## Sr-for-Hf substitution at the (010)-plane 180° ferroelectric domain wall in o-phase (Pca2_1) Hf0.5Zr0.5O2, with the tetragonal pattern kept and the polar layers in register, cations ordered in planes that alternate along c, charge -2, defect at (0, 0, 0) of the non-polar parent's cell, one defect per 53 Å² of wall
r2SCAN+rVV10 results
remark: not checked against measurements; the wall slides freely from some places; the wall is held partway through a step, so it depends on the defects' spacing; uncorrected for its images' field, which can attract the wall
domain-wall binding energy of the defect (positive = bound): 0.202 eV

## free-standing (10-10) film of 3 cation layers cut from hexagonal (P-3m1) La2O3, indexed on a 3.9 × 3.9 × 6.1 Å cell, bare
r2SCAN+rVV10 results
remark: not checked against measurements; the k-mesh can miss a band edge
E_vac − E_VBM averaged over both surfaces: 4.99 eV
EA (average of both surfaces): 1.79 eV
calculated band gap E_g (counting any surface states): 3.20 eV

## the gas-phase dissociative electron attachment e⁻ + CH2FCF2 → CH2=CF2 + F⁻, parent molecule: 1,1,2-trifluoroethyl radical
CCSD(T)//ωB97X-D3(BJ) results
remark: not checked against measurements
thermochemical threshold E_th(0 K): -1.44 eV

## wurtzite GaN, P–Ca defect pair (PN–CaGa), charge +1, C1 symmetry, local vibrational mode: the 2nd highest of 3, in a phonon gap
PBEsol at r2SCAN's lattice results
remark: its lab check passed, but had no case like this
ω_harm: 438 1/cm

## clean Ru(0001) surface, reaction Hf(NMe2)4 → C8H23HfN4* + H* (by C-H scission; Hf(NMe2)4 = tetrakis(dimethylamido)hafnium) at a full inhibitor layer of methoxytrimethylsilane (bound by SiMe3(OMe) → SiC4H11O* + ½ H2; 2.5 per nm²), less one molecule per cell,, 1.57 nm² cell, gas at 10 Pa
transition-state theory on r2SCAN+rVV10 results
remark: not checked against measurements; a higher saddle may lie on the way; an unconfirmed saddle; the inhibitors move aside, over an unknown barrier; with estimated vibrations
Arrhenius E_a of the reaction from the adsorbed state at 250 °C: 0.29 eV
log10 of the prefactor of the reaction from the adsorbed state in s⁻¹ at 250 °C: 13.1
common logarithm of the forward reaction rate coefficient (per second, from the adsorbed state) at 250 °C: 10.3
log10 of the reactive uptake coefficient at 250 °C: 0.0

## OH-terminated amorphous SiO2 (4.1 OH nm⁻²), reaction [C5H13O2Si]* + Ru(tmm)(CO)3 → [C5H13O2Si]Ru(tmm)(CO)2* + CO (Ru(tmm)(CO)3 = tricarbonyl(trimethylenemethane)ruthenium) at a full inhibitor layer of trimethoxy(propyl)silane (bound by Si(nPr)(OMe)3 + H* → SiC5H13O2* + CH4O; 2.8 per nm²), less one molecule per cell,, 1.45 nm² cell, gas at 10 Pa
transition-state theory on HSE06-D3(BJ)//r2SCAN+rVV10 results
remark: not checked against measurements; an unconfirmed saddle; one patch of a glass that a learned potential made; the slab has a lower form; with estimated vibrations
common logarithm of the forward reaction rate coefficient (per second, from the adsorbed state) at 250 °C: -8.5

## amorphous mixed oxide of indium, gallium and zinc in the atomic proportions 5:1:3, In atom (neighbours O at 2.10, 2.11, 2.12, 2.12 and 2.17 Å; nearest metal In at 3.03 Å), defect-free, quenched sample 2
HSE06 ΔSCF on r2SCAN geometries results
remark: not checked against measurements; a learned potential made the glass
core-electron binding energy shift ΔCEBE of In 3d from the In mean in the defect-free film: -0.05 eV

## aqueous cleavage of the Ga-O bond of Ga(OH)2(H2O)-OSn(OH)3 (a cluster model of an oxide of In, Ga, Zn or Sn, such as IGZO or ITO) by oxalic acid, 3 further explicit waters, etchant at 1 mol/L, a path on which the metal first binds the new group
LC-ωPBE-D3(BJ)/SMD//B3LYP-D4 results
remark: this method missed its lab check; the change with temperature is unreliable; the metal has fewer neighbors than in many solids, so may react far more easily than its film; the metal may hold too few waters; ωB97M-V's barriers on metals are below measured ones; forms with a further bridge, which can be much lower, were left out
log10(k_Eyring/s⁻¹) per bond at 80 °C with 1 mol/L etchant: 3.5

## gas-phase reaction SiF(CH3)3 → SiF(CH2)(CH3) + CH4
r2SCAN-D4//PBE0-D3(BJ) results
remark: not checked against measurements
reaction enthalpy at 298 K: 237.0 kJ/mol

## interstitial oxygen in an a-Ta2O5 stack contacted on both sides by TiN(001) electrodes, 2.2 Å inside the electrode from interface 1, 8.6×10¹³ per cm²
HSE06 results
remark: one site in one model; the defect moves or rebonds away from this site; not checked against measurements
ΔE_f at the gate-electrode Fermi level, O2 molecules as reference: 0.88 eV

## otherwise hydrogen-terminated Ge(110) surface, band of the Ge-H stretch of GeH bonded to two Ge (one mode per cell) at the reacting site after the step GeH3* → GeH* + H2(g) (at two bonded surface atoms (Ge-GeH3 and Ge-H)), 1.4 nm² cell
r2SCAN+rVV10 results
remark: the product may have lower forms
bond length averaged over the stretching bonds: 1.585 angstrom
Cartesian spring constant between the bonded atoms along the internuclear axis: 13.0 eV/Å²

## AlN (wurtzite), Ca content 12.5% and Zr content 12.5% of cation sites, stress-free, one quasi-random Al36Ca6Zr6N48 cell, uniform polarization reversal through the layered hexagonal structure
PBEsol results
remark: not checked against measurements
transition-state energy for polarization switching, relative to the initial polar state: 130.5 meV per formula unit
relative energy of the reversed state (initial state = 0, dopants not redistributed): -9.1 meV per formula unit
switched charge density along c divided by two (P_s): 113.9 μC cm⁻²

## GaP in F-43m, inclusion of four hexagonally stacked layers on (111), both faces together
LDA on r2SCAN geometries results
−eΔφ across the fault, going toward the cation face (φ = electrostatic potential): -0.034 eV

## amorphous InGaZnO4 of low density (5.53 g/cm³), O atom (bonded to 1 Ga and 2 Zn; 3.69 Å from the defect) at interstitial H (charge -1; as a hydroxyl; nearest metals Zn at 2.5 Å, Zn at 2.5 Å, Zn at 2.7 Å, Zn at 3.2 Å and Zn at 3.6 Å)
LAK on r2SCAN geometries results
remark: such values missed their lab check; a learned potential made the glass; it may ionize in a larger cell; metals trap two of the electrons, and in HSE06 such forms are almost never as stable as charge +1; includes a lasting rearrangement of the glass
¹⁷O QCC (C_Q): 4.59 MHz

## gas-phase dissociative electron attachment e⁻ + InBr3(OMe2) → InBr2(OMe2)⁻ + Br
r2SCAN-D4//ωB97X-D3(BJ) results
remark: not checked against measurements
thermochemical threshold E_th(0 K): 0.60 eV

## 2H-WS2 (P63/mmc) containing 2.3×10²¹ cm⁻³ substitutional Ta_W defects (12.5% of W sites), bulk layered crystal, periodic array of neutral dopants, at the undoped r2SCAN+rVV10 lattice, no spin-orbit coupling
r2SCAN on r2SCAN+rVV10 geometries results
remark: not checked against measurements
shift of the valence band maximum on doping, referenced to the host atomic cores: 0.237 eV
retained spectral weight at the valence band maximum (VBM): 93 %
Ta character at the top of the valence band: 10 %
shift of the conduction band minimum on doping, referenced to the host atomic cores: 0.108 eV
retained spectral weight at the conduction band minimum (CBM): 92 %
fraction of the conduction band edge state on tantalum: 1.9 %

## rs-ZnO with 33.3 cation% Cd, stress-free, one quasi-random Zn32Cd16O48 cell
r2SCAN+rVV10 results
remark: this method missed its lab check
relative energy (wurtzite phase = 0): 85.9 meV per formula unit

## gas-phase dissociative ionization e⁻ + Ru(allyl)(CO)2 → Ru(CO)2⁺ + allyl + 2 e⁻
r2SCAN-D4//ωB97X-D3(BJ) results
remark: not checked against measurements
thermochemical threshold E_th(0 K): 10.63 eV

## 4-formula-unit SrTiO3 perovskite supercell with 1 Sc substituted for Ti and 1 F for O, lowest arrangement found, stress-free, space group Pm, pseudocubic axes a ≤ b ≤ c
LDA results
remark: not checked against measurements; functionals disagree on how polar it is; omits the quantum motion that keeps real SrTiO3 non-polar; includes local shifts around the defects
avg. Ti polar shift ∥ a: 0.021 angstrom
mean Ti polar displacement along the b axis: 0.027 angstrom
average polar shift of Ti in the c direction: 0.000 angstrom

## the gas-phase ion-pair formation e⁻ + MoHCl3 → MoCl3⁺ + H⁻ + e⁻
CCSD(T)//ωB97X-D3(BJ) results
remark: not checked against measurements
thermochemical threshold E_th(0 K): 10.66 eV

## gaseous PtCl2, 10 Pa in 100 Pa of N2
unimolecular rate theory on ωB97M-V//PBE0-D3(BJ) results
remark: this method missed its lab check on main-group rates; spin-orbit coupling is treated only roughly; the program warned about an electronic state
log10 of an upper bound on the total one-step unimolecular decomposition rate in s⁻¹ at 100 °C: -34.0
log10 of an upper bound on the total one-step unimolecular decomposition rate in s⁻¹ at 200 °C: -24.6
log10 of an upper bound on the total one-step unimolecular decomposition rate in s⁻¹ at 300 °C: -18.5
log10 of an upper bound on the total one-step unimolecular decomposition rate in s⁻¹ at 400 °C: -14.3

## BCl3 on amorphous HfO2 with fluorine at 6.7 per nm², coverage 0.84 per nm², intact
HSE06-D3//r2SCAN+rVV10 results
remark: not checked against measurements; one small patch, and a learned potential made the glass; the surface is metastable, as it has a lower form
E_slab+ads − E_slab − E_ads,free: -1.65 eV

## fcc Al Σ17 [001](530) symmetric tilt GB
r2SCAN results
remark: not checked against measurements
interfacial work of separation: 1.70 J/m²

## NH2/NH-terminated amorphous Si3N4 (4.3 NH2/nm², 4.3 NH/nm²), reaction [C5H7O2]* + RuCp2 → C5H5* + [C5H7O2]Ru(C5H5) (RuCp2 = bis(cyclopentadienyl)ruthenium) at a full inhibitor layer of acetylacetone (enol) (bound by Hacac + NH2* → C5H7O2* + NH3; 3.4 per nm²), less one molecule per cell,, 1.16 nm² cell
ωB97M-V//r2SCAN+rVV10 results
remark: not checked against measurements; from a constrained structure, not a true saddle; its edge-sharing tetrahedra may be unusually reactive; one patch of a glass that a learned potential made; the slab has a lower form
TS energy relative to separated reactants: 5.10 eV
activation energy from the adsorbed state: 5.90 eV